DFT-HSE06 run on GeTc2O6 (P4_2/mnm) finished: net spin moment = 0.00 μ_B/atom
r2SCAN+rVV10 run on BiCrMg2 (P2/m) finished: net spin moment = 0.23 μ_B/atom